{"formula": "atomic H adsorbed on Si(111), with one Cl on each top Si atom", "case": "coverage 0.87 per nm², reacted: HCl (with Cl from the surface, unbound)", "xc": "r2SCAN+rVV10", "remark": "not checked against measurements; other products may be lower", "reactive adsorption energy relative to the gas-phase molecule (negative = exothermic) [eV]": -0.64}
{"formula": "CH3 adsorbed on α-cristobalite SiO2(101) with 2.4 OSiMe3 and 2.4 OH per nm²", "case": "coverage 0.61 per nm², reacted: CH4 (with H from the surface, unbound)", "xc": "r2SCAN+rVV10", "remark": "not checked against measurements; one of several forms of this termination; other products may be lower", "reactive adsorption energy relative to the gas-phase molecule (negative = exothermic) [eV]": -0.42}